Computed values

Cr$_2$Zr [Fd$\bar{3}$m], at the lattice parameters of NbCr$_2$ by r2SCAN → mean distance to the nearest neighbour 2.579 Å, mean distance from the Zr site to its 16 nearest neighbours 2.891 Å
H [Pa$\bar{3}$], 2 GPa by HSE06+D3 → mean distance to the nearest neighbour 0.743 Å, shortest distance from H to its first shell of neighbours 0.743 Å, longest distance from H to its first shell of neighbours 0.743 Å
gamma-InSe [R3m], (0001)-plane biaxial strain: +2.4%, cell clamped out of plane by r2SCAN+D3(BJ) → mean distance to the nearest neighbour 2.671 Å, shortest distance from In to its first shell of neighbours 2.671 Å, longest distance from In to its first shell of neighbours 2.800 Å
ordered Sn$_{0.125}$Ge$_{0.125}$Si$_{0.75}$ [Pmm2], strained +1.5% in shear between [010] and [001] by HSE06 → mean distance to the nearest neighbour 2.396 Å, shortest distance from Ge to its first shell of neighbours 2.407 Å, longest distance from Ge to its first shell of neighbours 2.424 Å
Ni$_3$Ti [Pm$\bar{3}$m], at the lattice parameters of TiRh$_3$ by r2SCAN → mean distance to the nearest neighbour 2.702 Å, mean distance from the Ni site to its 12 nearest neighbours 2.702 Å
Ga$_4$HfSb$_4$Sc$_3$ [I4mm], at the lattice parameters of HfTi$_3$Ga$_4$Sb$_4$ by r2SCAN → mean distance to the nearest neighbour 2.724 Å, mean distance from the Sc site to its 9 nearest neighbours 2.886 Å
hexagonal BN, strained +1.2% in shear between [11$\bar{2}$0] and [0001] by r2SCAN+rVV10 → mean distance to the nearest neighbour 1.444 Å, shortest distance from B to its first shell of neighbours 1.444 Å, longest distance from B to its first shell of neighbours 1.444 Å
ordered Cs$_{0.5}$K$_{0.5}$CaAs [P4mm], at the lattice parameters of CsKCa$_2$P$_2$ by r2SCAN → mean distance to the nearest neighbour 3.092 Å, mean distance from the As site to its 4 nearest neighbours 2.930 Å
FTeY [Pnma], at the lattice parameters of YSeF by PBEsol → mean distance to the nearest neighbour 2.418 Å, mean distance from the Te site to its 5 nearest neighbours 3.018 Å
AuGaNi$_2$ [P4/mmm], (001)-plane biaxial strain: +2.4%, cell clamped out of plane by r2SCAN → mean distance to the nearest neighbour 2.643 Å, shortest distance from Ga to its first shell of neighbours 2.643 Å, longest distance from Ga to its first shell of neighbours 2.754 Å
ordered KIn$_{0.5}$Ga$_{0.5}$H$_2$ [Amm2] by HSE06 (remark: doubtful: two programs disagree under PBEsol) → mean distance to the nearest neighbour 2.003 Å, mean distance from Ga to its 2 nearest neighbours 1.648 Å
InKO$_2$ [R3m], at the lattice parameters of KScO$_2$ by r2SCAN → mean distance to the nearest neighbour 2.305 Å, mean distance from the In site to its 6 nearest neighbours 2.194 Å
CsSe$_3$Si [P$\bar{1}$] by r2SCAN (remark: doubtful: two programs disagree under PBEsol) → mean distance to the nearest neighbour 2.536 Å, lattice constant a 6.940 Å, lattice constant b 7.367 Å, lattice constant c 7.816 Å, mean distance from the Si site to its 5 nearest neighbours 2.476 Å
ordered Mg$_{0.5}$Hg$_{0.5}$PbAs$_{1.5}$P$_{0.5}$ [P1], at the lattice parameters of MgHgSn$_2$As$_3$P by r2SCAN → mean distance to the nearest neighbour 2.546 Å, mean distance from the Pb site to its 4 nearest neighbours 2.653 Å
Ru$_3$Zr$_5$ [P4/mmm], at the lattice parameters of Ti$_5$Ru$_3$ by r2SCAN → mean distance to the nearest neighbour 2.651 Å, mean distance from the Zr site to its first shell of neighbours 2.858 Å
C$_2$NV$_3$ [Immm], (001)-plane biaxial strain: +1.5%, cell clamped out of plane by r2SCAN → mean distance to the nearest neighbour 2.057 Å, shortest distance from C to its first shell of neighbours 2.043 Å, longest distance from C to its first shell of neighbours 2.092 Å
CrB-type YSi [Cmcm], -4.5% uniaxial strain along [010], other dimensions held by r2SCAN → mean distance to the nearest neighbour 2.663 Å, shortest distance from Y to its first shell of neighbours 2.863 Å, longest distance from Y to its first shell of neighbours 3.058 Å
Ge$_2$O$_6$Ti [P$\bar{3}$1m], at the lattice parameters of TiSn$_2$O$_6$ by r2SCAN → mean distance to the nearest neighbour 2.001 Å, mean distance from the Ge site to its 6 nearest neighbours 1.987 Å
ordered VSe$_{1.5}$Te$_{0.5}$ [P$\bar{6}$m2], at the lattice parameters of Mo$_2$Se$_3$Te by rVV10 → mean distance to the nearest neighbour 2.581 Å, mean distance from the V site to its 6 nearest neighbours 2.581 Å
ordered In$_{0.75}$Ga$_{0.25}$As [I$\bar{4}$2m], at the lattice parameters of In$_3$GaSb$_4$ by r2SCAN → mean distance to the nearest neighbour 2.734 Å, mean distance from the As site to its 4 nearest neighbours 2.794 Å
Hf2Mo [Cmcm], +2% uniaxial strain along [010], other dimensions held by r2SCAN → mean distance to the nearest neighbour 2.747 Å, shortest distance from Mo to its first shell of neighbours 2.726 Å, longest distance from Mo to its first shell of neighbours 2.989 Å
AgGaMg$_2$O$_4$ [I$\bar{4}$2m], strained +1.12% in shear between [001] and [100] by HSE06 → mean distance to the nearest neighbour 1.944 Å, shortest distance from O to its first shell of neighbours 1.850 Å, longest distance from O to its first shell of neighbours 1.998 Å
ZnHfF6 [R-3], on the lattice of ZnTiF6 by r2SCAN → mean distance to the nearest neighbour 1.998 Å, mean distance from the Hf site to its 6 nearest neighbours 1.997 Å
H$_6$HfK$_2$ [P$\bar{6}$2m], (0001)-plane biaxial strain: +1.5%, cell clamped out of plane by r2SCAN → mean distance to the nearest neighbour 2.153 Å, shortest distance from K to its first shell of neighbours 2.690 Å, longest distance from K to its first shell of neighbours 2.764 Å